DFT results

- NbW6Mo in P4/mmm, neutral Mo-on-W antisite (site 3 of 3), 32-atom cell: optB88-vdW electronic density of states near the Fermi level (within about 0.4 eV) 0.455 states/eV per atom